Within hybrid DFT (HSE06), a Ga vacancy near the GaN(0001)/Al₂SiO₅ interface (4.1 Å into GaN from interface 2, N-polarity (000-1) face of GaN touching Al₂SiO₅, 4 bonds to N) (remark: one site in one model; this method missed its lab check) is found to have a (0/-1) charge transition level above the VBM of GaN of 1.52 eV, a (0/-1) charge transition level below the CBM of GaN of 1.69 eV, a 0/-1 CTL referenced to the VBM of amorphous Al₂SiO₅ of 2.47 eV, a trap level (0/-1) below E_C of a-Al₂SiO₅ of 3.24 eV, a (-1/-2) charge transition level above the VBM of GaN of 1.92 eV and a (-1/-2) charge transition level below the CBM of GaN of 1.29 eV.